Relaxed structures from a DFT study of these cases, among others:
- the reaction 1/2 H2(g) → H(surface) on initially bare amorphous InGaZnO4, after adsorbing 3.4 H per nm²
- the reaction H(g) → H(surface) on initially bare amorphous InGaZnO4, after adsorbing 3.4 H per nm²
- the removal of one surface atom as H2O(g) on initially bare amorphous InGaZnO4, after adsorbing 3.4 H per nm²
- the reaction 1/2 H2(g) → H(surface) on initially bare amorphous InGaZnO4, after adsorbing 5.2 H per nm²
- the reaction H(g) → H(surface) on initially bare amorphous InGaZnO4, after adsorbing 5.2 H per nm²
- the removal of one surface atom as H2O(g) on initially bare amorphous InGaZnO4, after adsorbing 5.2 H per nm²
- the reaction 1/2 H2(g) → H(surface) on initially bare amorphous InGaZnO4, after adsorbing 6.9 H per nm²
- the reaction H(g) → H(surface) on initially bare amorphous InGaZnO4, after adsorbing 6.9 H per nm²

They can include metastable forms and reference structures, such as a clean host or a free molecule. Learned potentials proposed many of the starting structures, and made any amorphous part.

The starting surface (Ga12H6In12O51Zn12), relaxed in r2SCAN+rVV10 with the first 49 atoms held:
93
Lattice="10.829 0 0 0.3179 10.7511 0 0 0 31" pbc="T T F"
H 6.159 1.301 2.038
H 9.985 6.903 2
O 6.706 1.677 2.732
H 1.831 8.44 2.737
O 10.09 6.826 2.95
O 8.868 9.608 3.05
H 6.772 5.285 3.134
O 2.513 8.651 3.381
H 3.297 10.146 3.561
Zn 3.717 7.121 3.902
Zn 6.086 3.032 4.03
O 6.423 4.947 3.963
O 2.601 5.678 4.016
In 7.698 0.346 4.124
Zn 0.766 6.134 4.088
Ga 9.493 8.29 4.071
O 3.888 10.652 4.162
O 5.386 7.717 4.442
O 4.489 2.702 5.114
O 0.259 7.92 5.051
O 1.716 3.176 5.243
Zn 1.709 9.127 5.236
Ga 4.83 9.322 5.173
O 7.258 2.042 5.269
In 2.622 1.39 5.402
H 9.552 5.044 5.396
O 10.501 5.272 5.447
O 6.345 10.305 5.376
O 8.415 7.617 5.45
In 3.377 4.463 5.578
In 6.727 6.307 5.645
O 9.246 10.389 5.787
O 0.994 0.127 5.881
O 3.435 8.629 6.243
In 5.629 1.426 6.6
O 8.09 4.944 6.619
O 4.987 5.459 6.582
Ga 10.218 0.599 6.681
O 9.913 2.411 6.734
Zn 8.079 2.971 6.749
In 10.23 7.105 6.838
In 7.68 9.351 6.783
In 0.573 3.853 6.89
O 3.678 0.929 7.12
O 2.184 5.177 7.183
Zn 4.381 7.154 7.381
O 6.287 7.765 7.385
O 6.467 2.804 7.964
Zn 2.419 8.977 7.968
O 6.566 0.068 8.006
O 0.614 8.41 7.985
O 10.432 5.523 8.188
O 8.836 8.292 8.176
Zn 5.692 4.553 8.29
O 1.505 2.467 8.411
Ga 8.696 5.001 8.423
O 9.993 0.289 8.535
Ga 2.921 1.267 8.795
O 3.229 7.313 8.914
Ga 7.112 7.514 9.121
Ga 10.216 9.246 9.072
In 2.364 5.391 9.228
O 7.149 5.662 9.159
O 9.021 3.417 9.303
O 2.866 10.261 9.289
In 10.665 2.054 9.632
O 4.258 4.573 9.601
In 6.38 1.175 9.676
O 4.341 1.692 9.899
O 5.778 8.386 10.241
Zn 3.889 8.472 10.354
O 8.345 7.83 10.55
O 1.201 4.699 10.801
O 6.533 2.892 10.926
Ga 4.692 3.295 10.855
O 10.672 9.583 10.868
O 1.37 1.504 11.02
Ga 8.27 3.387 11.032
Zn 1.885 10.414 11.008
O 7.452 10.623 11.225
Zn 9.004 0.111 11.418
O 9.379 1.939 11.373
Ga 7.021 8.87 11.536
O 2.51 8.737 11.663
O 8.85 4.948 11.828
Zn 0.827 8.042 11.826
Ga 8.584 6.804 12.091
In 1.95 3.081 12.24
Ga 10.742 5.037 12.161
O 3.899 3.336 12.438
O 10.439 6.846 12.465
O 7.398 7.843 12.991
O 0.48 3.853 13.355

The surface at one coverage (Ga12H10In12O51Zn12), relaxed in r2SCAN+rVV10 with the first 49 atoms held:
97
Lattice="10.829 0 0 0.3179 10.7511 0 0 0 31" pbc="T T F"
H 6.159 1.301 2.038
H 9.985 6.903 2
O 6.706 1.677 2.732
H 1.831 8.44 2.737
O 10.09 6.826 2.95
O 8.868 9.608 3.05
H 6.772 5.285 3.134
O 2.513 8.651 3.381
H 3.297 10.146 3.561
Zn 3.717 7.121 3.902
Zn 6.086 3.032 4.03
O 6.423 4.947 3.963
O 2.601 5.678 4.016
In 7.698 0.346 4.124
Zn 0.766 6.134 4.088
Ga 9.493 8.29 4.071
O 3.888 10.652 4.162
O 5.386 7.717 4.442
O 4.489 2.702 5.114
O 0.259 7.92 5.051
O 1.716 3.176 5.243
Zn 1.709 9.127 5.236
Ga 4.83 9.322 5.173
O 7.258 2.042 5.269
In 2.622 1.39 5.402
H 9.552 5.044 5.396
O 10.501 5.272 5.447
O 6.345 10.305 5.376
O 8.415 7.617 5.45
In 3.377 4.463 5.578
In 6.727 6.307 5.645
O 9.246 10.389 5.787
O 0.994 0.127 5.881
O 3.435 8.629 6.243
In 5.629 1.426 6.6
O 8.09 4.944 6.619
O 4.987 5.459 6.582
Ga 10.218 0.599 6.681
O 9.913 2.411 6.734
Zn 8.079 2.971 6.749
In 10.23 7.105 6.838
In 7.68 9.351 6.783
In 0.573 3.853 6.89
O 3.678 0.929 7.12
O 2.184 5.177 7.183
Zn 4.381 7.154 7.381
O 6.287 7.765 7.385
O 6.467 2.804 7.964
Zn 2.419 8.977 7.968
O 0.613 8.455 7.795
O 6.625 0.131 7.96
Zn 5.823 4.629 8.234
O 10.451 5.423 8.23
O 8.795 8.24 8.324
O 9.989 0.214 8.488
O 1.527 2.502 8.624
Ga 2.968 1.25 8.793
Ga 8.806 4.957 8.879
O 3.305 7.454 8.936
Ga 10.258 9.203 8.993
In 2.46 5.526 9.153
O 7.169 5.752 9.179
Ga 7.132 7.606 9.216
O 2.689 10.335 9.337
O 8.81 3.056 9.439
In 10.568 1.933 9.529
O 4.288 4.614 9.468
In 6.611 1.399 9.579
O 4.398 1.647 9.894
O 5.886 8.776 10.028
Zn 4.023 8.771 10.285
Ga 4.565 3.311 10.711
O 10.895 8.861 10.651
O 7.633 0.154 10.886
O 9.14 5.116 10.931
O 6.393 3.109 10.97
O 1.557 5.641 10.977
O 8.063 8.001 11.06
Zn 1.609 10.217 11.052
O 0.192 1.01 11.319
Ga 8.149 3.556 11.254
Ga 6.92 9.442 11.46
Zn 1.613 7.457 11.702
O 2.79 8.861 11.732
H 2.741 4.313 11.8
Ga 10.743 5.251 11.822
Ga 9.652 8.197 11.882
O 3.239 3.492 11.981
Zn 9.097 0.73 12.083
O 8.881 2.552 12.54
O 10.74 6.935 12.632
H 10.166 3.213 12.782
O 0.246 3.735 12.774
H 6.172 9.601 12.792
In 1.691 2.026 13.001
O 9.473 9.706 13.007
H 9.795 9.615 13.908

The surface at one coverage (Ga12H12In12O51Zn12), relaxed in r2SCAN+rVV10 with the first 49 atoms held:
99
Lattice="10.829 0 0 0.3179 10.7511 0 0 0 31" pbc="T T F"
H 6.159 1.301 2.038
H 9.985 6.903 2
O 6.706 1.677 2.732
H 1.831 8.44 2.737
O 10.09 6.826 2.95
O 8.868 9.608 3.05
H 6.772 5.285 3.134
O 2.513 8.651 3.381
H 3.297 10.146 3.561
Zn 3.717 7.121 3.902
Zn 6.086 3.032 4.03
O 6.423 4.947 3.963
O 2.601 5.678 4.016
In 7.698 0.346 4.124
Zn 0.766 6.134 4.088
Ga 9.493 8.29 4.071
O 3.888 10.652 4.162
O 5.386 7.717 4.442
O 4.489 2.702 5.114
O 0.259 7.92 5.051
O 1.716 3.176 5.243
Zn 1.709 9.127 5.236
Ga 4.83 9.322 5.173
O 7.258 2.042 5.269
In 2.622 1.39 5.402
H 9.552 5.044 5.396
O 10.501 5.272 5.447
O 6.345 10.305 5.376
O 8.415 7.617 5.45
In 3.377 4.463 5.578
In 6.727 6.307 5.645
O 9.246 10.389 5.787
O 0.994 0.127 5.881
O 3.435 8.629 6.243
In 5.629 1.426 6.6
O 8.09 4.944 6.619
O 4.987 5.459 6.582
Ga 10.218 0.599 6.681
O 9.913 2.411 6.734
Zn 8.079 2.971 6.749
In 10.23 7.105 6.838
In 7.68 9.351 6.783
In 0.573 3.853 6.89
O 3.678 0.929 7.12
O 2.184 5.177 7.183
Zn 4.381 7.154 7.381
O 6.287 7.765 7.385
O 6.467 2.804 7.964
Zn 2.419 8.977 7.968
O 0.571 8.514 7.795
O 6.606 0.121 7.952
O 10.443 5.353 8.107
Zn 5.77 4.595 8.26
O 8.758 8.282 8.359
O 10.024 0.336 8.547
O 1.507 2.502 8.63
Ga 8.721 4.987 8.678
Ga 2.908 1.232 8.773
O 3.326 7.46 8.93
Ga 10.221 9.301 8.996
In 2.547 5.506 9.136
O 7.097 5.76 9.171
Ga 7.083 7.614 9.179
O 2.686 10.301 9.344
O 4.299 4.513 9.52
In 6.568 1.335 9.594
O 8.716 3.259 9.638
In 10.574 2.166 9.725
O 4.352 1.548 9.865
O 5.875 8.743 10.055
O 9.438 5.943 10.324
Zn 4.003 8.786 10.284
O 10.825 8.888 10.662
Ga 4.48 3.169 10.755
H 8.653 6.21 10.834
O 7.963 10.745 10.809
O 1.731 5.725 10.969
Zn 1.585 10.157 11.012
O 6.283 2.862 11.078
O 8 7.894 11.225
O 0.158 0.9 11.372
Ga 7.982 3.552 11.421
Ga 10.801 5.316 11.42
O 10.758 3.531 11.49
Ga 6.89 9.371 11.507
H 2.721 4.23 11.797
Zn 1.682 7.45 11.841
O 2.808 8.885 11.775
Zn 9.167 0.442 11.935
Ga 9.671 8.111 11.896
O 3.122 3.359 11.974
H 8.002 4.885 12.186
O 8.485 2.154 12.64
O 10.778 6.808 12.593
H 6.118 9.661 12.802
In 1.04 2.339 12.999
H 7.645 1.931 13.062
O 9.466 9.562 13.092
H 9.978 9.536 13.905

The surface at one coverage (Ga12H14In12O51Zn12), relaxed in r2SCAN+rVV10 with the first 49 atoms held:
101
Lattice="10.829 0 0 0.3179 10.7511 0 0 0 31" pbc="T T F"
H 6.159 1.301 2.038
H 9.985 6.903 2
O 6.706 1.677 2.732
H 1.831 8.44 2.737
O 10.09 6.826 2.95
O 8.868 9.608 3.05
H 6.772 5.285 3.134
O 2.513 8.651 3.381
H 3.297 10.146 3.561
Zn 3.717 7.121 3.902
Zn 6.086 3.032 4.03
O 6.423 4.947 3.963
O 2.601 5.678 4.016
In 7.698 0.346 4.124
Zn 0.766 6.134 4.088
Ga 9.493 8.29 4.071
O 3.888 10.652 4.162
O 5.386 7.717 4.442
O 4.489 2.702 5.114
O 0.259 7.92 5.051
O 1.716 3.176 5.243
Zn 1.709 9.127 5.236
Ga 4.83 9.322 5.173
O 7.258 2.042 5.269
In 2.622 1.39 5.402
H 9.552 5.044 5.396
O 10.501 5.272 5.447
O 6.345 10.305 5.376
O 8.415 7.617 5.45
In 3.377 4.463 5.578
In 6.727 6.307 5.645
O 9.246 10.389 5.787
O 0.994 0.127 5.881
O 3.435 8.629 6.243
In 5.629 1.426 6.6
O 8.09 4.944 6.619
O 4.987 5.459 6.582
Ga 10.218 0.599 6.681
O 9.913 2.411 6.734
Zn 8.079 2.971 6.749
In 10.23 7.105 6.838
In 7.68 9.351 6.783
In 0.573 3.853 6.89
O 3.678 0.929 7.12
O 2.184 5.177 7.183
Zn 4.381 7.154 7.381
O 6.287 7.765 7.385
O 6.467 2.804 7.964
Zn 2.419 8.977 7.968
O 0.557 8.522 7.805
O 6.552 0.094 7.996
O 1.446 2.116 8.11
O 10.394 5.489 8.181
Zn 5.663 4.573 8.322
O 8.737 8.287 8.444
O 9.931 0.308 8.53
Ga 8.681 4.946 8.472
Ga 2.945 1.227 8.76
O 3.285 7.416 8.935
Ga 7.066 7.56 9.093
Ga 10.252 9.293 9.062
O 7.174 5.723 9.198
In 2.281 5.49 9.275
O 2.79 10.274 9.347
In 10.742 2.14 9.511
O 8.945 3.348 9.486
In 6.5 1.388 9.602
O 4.213 4.676 9.579
O 4.33 1.744 9.88
O 1.353 3.725 10.132
O 5.969 8.588 10.143
Zn 4.03 8.693 10.246
H 0.829 7.341 10.717
O 10.967 8.942 10.694
Ga 4.506 3.365 10.836
O 1.042 6.38 10.832
O 7.61 0.203 10.935
O 6.402 3.119 10.896
Zn 1.65 10.207 11.016
H 1.076 3.914 11.063
Ga 8.097 3.718 11.157
O 0.253 1.066 11.275
Ga 6.894 9.511 11.487
O 8.807 5.348 11.585
O 8.107 8.205 11.828
O 3.025 9.11 11.834
Zn 9.227 0.669 11.977
Ga 10.695 5.627 12.1
H 3.83 3.488 12.217
Zn 9.954 8.79 12.343
O 8.9 2.568 12.381
H 3.681 9.532 12.415
H 9.748 3.053 12.595
O 0.361 3.977 12.576
O 5.568 10.012 12.619
Ga 8.222 6.653 12.828
H 5.421 0.108 13.04
In 1.485 2.199 13.042
O 10.072 7.009 13.152
H 9.824 10.238 13.153
H 7.16 6.257 13.852

The surface at one coverage (Ga12H20In12O51Zn12), relaxed in r2SCAN+rVV10 with the first 49 atoms held:
107
Lattice="10.829 0 0 0.3179 10.7511 0 0 0 31" pbc="T T F"
H 6.159 1.301 2.038
H 9.985 6.903 2
O 6.706 1.677 2.732
H 1.831 8.44 2.737
O 10.09 6.826 2.95
O 8.868 9.608 3.05
H 6.772 5.285 3.134
O 2.513 8.651 3.381
H 3.297 10.146 3.561
Zn 3.717 7.121 3.902
Zn 6.086 3.032 4.03
O 6.423 4.947 3.963
O 2.601 5.678 4.016
In 7.698 0.346 4.124
Zn 0.766 6.134 4.088
Ga 9.493 8.29 4.071
O 3.888 10.652 4.162
O 5.386 7.717 4.442
O 4.489 2.702 5.114
O 0.259 7.92 5.051
O 1.716 3.176 5.243
Zn 1.709 9.127 5.236
Ga 4.83 9.322 5.173
O 7.258 2.042 5.269
In 2.622 1.39 5.402
H 9.552 5.044 5.396
O 10.501 5.272 5.447
O 6.345 10.305 5.376
O 8.415 7.617 5.45
In 3.377 4.463 5.578
In 6.727 6.307 5.645
O 9.246 10.389 5.787
O 0.994 0.127 5.881
O 3.435 8.629 6.243
In 5.629 1.426 6.6
O 8.09 4.944 6.619
O 4.987 5.459 6.582
Ga 10.218 0.599 6.681
O 9.913 2.411 6.734
Zn 8.079 2.971 6.749
In 10.23 7.105 6.838
In 7.68 9.351 6.783
In 0.573 3.853 6.89
O 3.678 0.929 7.12
O 2.184 5.177 7.183
Zn 4.381 7.154 7.381
O 6.287 7.765 7.385
O 6.467 2.804 7.964
Zn 2.419 8.977 7.968
O 0.56 8.572 7.693
O 6.702 0.178 7.962
O 10.347 5.433 8.209
Zn 5.716 4.584 8.298
O 8.797 8.274 8.348
O 9.914 0.369 8.547
O 1.468 2.585 8.548
Ga 8.655 4.816 8.528
Ga 2.71 1.234 8.627
O 3.318 7.428 8.928
Ga 10.282 9.322 8.997
Ga 7.18 7.538 9.088
In 2.316 5.516 9.234
O 7.182 5.695 9.213
O 2.364 10.416 9.172
O 8.844 3.093 9.317
In 7.372 1.473 9.433
O 4.309 4.466 9.649
In 10.667 2.165 9.803
O 4.077 1.431 9.921
O 6.021 8.653 10.011
H 3.982 0.686 10.538
Zn 4.218 8.15 10.496
O 11.04 8.81 10.548
O 8.284 10.617 10.698
Ga 4.587 3.041 10.785
H 4.622 5.732 10.883
Zn 1.632 10.067 10.934
O 6.358 2.538 11.041
O 8.171 7.776 11.178
O 0.185 0.838 11.411
O 0.239 3.571 11.415
Ga 0.991 5.278 11.434
Ga 7.066 9.387 11.355
O 4.518 6.441 11.566
O 3.364 9.492 11.615
H 9.352 3.938 11.721
H 7.791 7.023 11.656
Zn 10.026 8.089 11.981
Zn 9.34 0.067 12.09
H 3.735 6.128 12.114
O 3.463 2.971 12.207
O 8.546 4.324 12.15
O 10.583 6.314 12.364
Ga 7.255 3.021 12.591
H 3.253 3.859 12.566
H 3.514 9.391 12.559
O 2.412 5.381 12.722
H 6.398 9.649 12.715
O 8.412 1.575 13.036
In 1.096 2.238 13.024
H 9.786 9.414 13.027
Ga 9.343 5.467 13.509
H 2.074 5.681 13.573
H 6.368 3.503 13.752
H 8.249 6.528 13.841
H 8.806 1.757 13.896
H 10.061 4.547 14.537

The surface at one coverage (Ga12H24In12O51Zn12), relaxed in r2SCAN+rVV10 with the first 49 atoms held:
111
Lattice="10.829 0 0 0.3179 10.7511 0 0 0 31" pbc="T T F"
H 6.159 1.301 2.038
H 9.985 6.903 2
O 6.706 1.677 2.732
H 1.831 8.44 2.737
O 10.09 6.826 2.95
O 8.868 9.608 3.05
H 6.772 5.285 3.134
O 2.513 8.651 3.381
H 3.297 10.146 3.561
Zn 3.717 7.121 3.902
Zn 6.086 3.032 4.03
O 6.423 4.947 3.963
O 2.601 5.678 4.016
In 7.698 0.346 4.124
Zn 0.766 6.134 4.088
Ga 9.493 8.29 4.071
O 3.888 10.652 4.162
O 5.386 7.717 4.442
O 4.489 2.702 5.114
O 0.259 7.92 5.051
O 1.716 3.176 5.243
Zn 1.709 9.127 5.236
Ga 4.83 9.322 5.173
O 7.258 2.042 5.269
In 2.622 1.39 5.402
H 9.552 5.044 5.396
O 10.501 5.272 5.447
O 6.345 10.305 5.376
O 8.415 7.617 5.45
In 3.377 4.463 5.578
In 6.727 6.307 5.645
O 9.246 10.389 5.787
O 0.994 0.127 5.881
O 3.435 8.629 6.243
In 5.629 1.426 6.6
O 8.09 4.944 6.619
O 4.987 5.459 6.582
Ga 10.218 0.599 6.681
O 9.913 2.411 6.734
Zn 8.079 2.971 6.749
In 10.23 7.105 6.838
In 7.68 9.351 6.783
In 0.573 3.853 6.89
O 3.678 0.929 7.12
O 2.184 5.177 7.183
Zn 4.381 7.154 7.381
O 6.287 7.765 7.385
O 6.467 2.804 7.964
Zn 2.419 8.977 7.968
O 0.579 8.472 7.816
O 6.459 0.002 8.079
O 10.384 5.496 8.176
Zn 5.696 4.556 8.279
O 8.766 8.336 8.414
O 9.983 0.344 8.544
Ga 8.705 4.87 8.499
O 1.368 2.542 8.56
Ga 2.766 1.292 8.721
H 6.153 10.347 8.704
O 3.367 7.45 8.951
Ga 10.304 9.331 9.012
Ga 7.141 7.58 9.06
In 2.322 5.558 9.187
O 2.497 10.372 9.16
O 7.234 5.749 9.265
O 8.887 3.254 9.352
O 4.254 4.649 9.577
In 7.211 1.811 9.848
In 10.586 2.084 9.856
O 3.78 1.662 10.18
O 6.177 8.532 10.277
Zn 4.309 8.019 10.548
H 4.619 5.593 10.739
O 10.868 9.049 10.714
Ga 4.33 3.232 10.819
H 7.389 5.678 10.924
H 10.364 7.506 10.922
Zn 1.801 9.904 10.872
O 10.017 6.587 11.14
H 2.255 1.366 11.211
Ga 0.756 5.474 11.152
O 6.107 3.277 11.262
O 1.329 1.068 11.374
O 0.128 3.744 11.418
O 4.692 6.242 11.53
O 9.564 1.101 11.586
H 5.643 6.261 11.781
O 3.014 8.722 11.813
H 10.122 3.716 11.942
O 7.358 5.796 11.918
H 6.349 0.038 12.013
H 8.957 1.764 11.99
Ga 6.648 9.242 12.034
O 3.221 3.733 12.244
Zn 9.877 9.886 12.206
H 2.377 3.26 12.266
O 8.411 8.635 12.251
H 1.758 7.117 12.53
Ga 8.807 6.86 12.581
H 3.456 9.086 12.588
Ga 6.928 4.042 12.698
O 1.51 6.196 12.722
O 8.625 3.297 12.798
H 5.681 8.411 12.956
Zn 0.266 1.174 13.064
H 10.995 10.205 13.379
H 8.939 3.201 13.704
In 3.37 5.418 13.83
H 6.199 4.273 14.032
H 9.186 6.399 13.989
H 0.414 2.155 14.227
